DFT results

compound  space group  case  theory  result  experiment
Sc13Ru7IrPt6Si  P1  -  r2SCAN  net magnetic moment μ 0.00 Bohr magnetons per atom  -
Ag24Cd7O32  I23  -  r2SCAN  volume 13.4 Å3/atom  -
Er3Ni13B2  P6/mmm  -  r2SCAN  formation enthalpy -0.44 eV/atom  -
Cu2V2O7 (copper(II) pyrovanadate)  Fdd2  -  r2SCAN  mass per unit volume 4.03 g/cc; energy relative to competing phases 8 meV per atom; atomisation energy per atom 5.25 eV/atom  density 3.969 g/cm³ (α, single crystal, measured density)
Na2Ir2O7  I41md  neutral O vacancy defect  r2SCAN  vacancy-induced Δμ_tot 0.84 μB  -
Sr6Ni2MnMo3O18  P-1  -  r2SCAN  mass per unit volume 5.75 g/cc; energy relative to competing phases 20 meV per atom; atomisation energy per atom 5.62 eV/atom  -
Cr3Nb9S16  P-6  (10-10) facet  r2SCAN  r2SCAN E_ads(CH4, molecular) -0.31 eV  -
Pb3V2O9  P21/m  -  r2SCAN+U  bulk elastic modulus 58 GPa  -
calcite-type InBO3  R-3c  -  r2SCAN  mass per unit volume 5.50 g/cc; energy relative to competing phases -90 meV per atom; atomisation energy per atom 5.68 eV/atom  -
In4SeS3  Pmn21  Cd substituting for In  the study of a defect (r2SCAN+rVV10, against HSE06's band edges)  defect formation energy at mid-gap under the most favorable growth conditions 0.28 eV  -
LiMg15Ge16Sb31S  P1  -  HSEsol  volume 30.1 Å3/atom  -
Ga16Sn7GeO40  Pmm2  (001) facet  r2SCAN  E_surf 1.14 J m-2  -
MgFe12Sn12  P6/mmm  -  r2SCAN  volume 17.8 Å3/atom  -
NiSn  C2/m  -  r2SCAN  mass per unit volume 9.00 g/cc; energy relative to competing phases 21 meV per atom; atomisation energy per atom 4.15 eV/atom; D(EF) 0.31 per eV per atom  -
LiY2I3  I4/mmm  -  r2SCAN  bulk elastic modulus 21 GPa  -
SrCaCdF6  P4/nmm  -  HSE06  theoretical lowest direct bandgap 6.17 eV; theoretical fundamental gap including spin–orbit effects 6.02 eV  -
Li2Al2GeTe6  C2  -  r2SCAN+rVV10  mass per unit volume 4.47 g/cc; energy relative to competing phases 22 meV per atom; atomisation energy per atom 3.30 eV/atom  -
Ca5In2Sb6  Pbam  -  HSE06  theoretical lowest direct bandgap 0.63 eV; theoretical fundamental gap including spin–orbit effects 0.54 eV  band gap 0.64 eV (orthorhombic), optical gap 0.64 eV (Ca5Ga2As6 type, optical absorption)
ZnGa5ZrN7  P21  (40-1) facet  r2SCAN  E_surf 1.79 J m-2  -
Ti3SiC  Cmcm  -  r2SCAN  bulk elastic modulus 174 GPa  -
Li4HgSn3F18  R-3  (10-11) facet  r2SCAN+rVV10  E_surf 0.62 J m-2  -
Cd2Pa2O7  Fd-3m  -  r2SCAN+rVV10  net magnetic moment μ 0.00 Bohr magnetons per atom  -
NiZr2N2Se2  R-3m  (10-17) surface  r2SCAN  E_surf 0.95 J m-2  -
MgTe6O13  R-3  -  r2SCAN  net magnetic moment μ 0.00 Bohr magnetons per atom  -
Ti2NS2  P-3m1  -  r2SCAN  mass per unit volume 3.78 g/cc; energy relative to competing phases 81 meV per atom; atomisation energy per atom 5.61 eV/atom; D(EF) 0.28 per eV per atom  -
Y2BeS4  Pnma  -  r2SCAN  net magnetic moment μ 0.00 Bohr magnetons per atom  -
ThZnSbN  P4/nmm  -  the study of doping limits (r2SCAN+rVV10, against HSE06's band edges)  p-type doping limit relative to the valence band maximum -1.11 eV; n-type doping limit below the conduction band minimum 0.13 eV  -
Tl2Mg2S3  R-3m  -  PBEsol  volume 22.6 Å3/atom  -
Ag5InGa24Se40  P1  -  HSE06  theoretical E_gap 1.71 eV  -
pseudowollastonite-type strontium metasilicate  -  ion: Cu, by: interstitial, directions: 1  r2SCAN (on a learned potential's structures, which DFT didn't relax again where its forces were small, with any size correction from that potential's own relaxations)  copper interstitial migration energy along the most favorable pathway 0.89 eV  -
CoRhGe2  P21/c  -  r2SCAN  shear modulus G 89 GPa; Young's modulus of elasticity 226 GPa  -
Mg14CdPb  P-3m1  -  r2SCAN  formation enthalpy 0.00 eV/atom  -